First-principles data

Compound; Case; Functional; Remark; Mean polar displacement of Ti along a [Å]; Mean polar displacement of Ti along b [Å]; Mean polar displacement of Ti along c [Å]
perovskite BaTiO3 with 2 K for Ba and 2 Nb for Ti in 8 formula units; one quasi-random cell, stress-free, space group Cm, pseudocubic axes a ≤ b ≤ c; LDA; "not checked against measurements; includes local shifts around the defects"; 0.063; 0.063; 0.123
perovskite BaTiO3 with 2 Na substituting for Ba and 1 O vacancy per 8 formula units; unstressed, most stable arrangement identified, Pm space group, pseudo-cubic notation with a ≤ b ≤ c; GGA-PBEsol; "not checked against measurements; includes local shifts around the defects"; 0.000; 0.072; 0.160